Calculated properties

Compound	Symmetry	System	Method	Share of the density of states projected onto magnetic ions at the poorer edge of that gap [%]
Mg6MnO8	Fm-3m	-	PBEsol+DMFT at 600 K	68
hexagonal TcK6As4	P63mc	double counting: following, kelvin: 600	PBEsol+DMFT at 600 K	0.0
orthorhombic Mn2Sr2O5	Pbam	double counting: following, kelvin: 600	PBEsol+DMFT at 600 K	63
α-CoV2O6	C2/m	double counting: following, kelvin: 600	PBEsol+DMFT at 600 K	5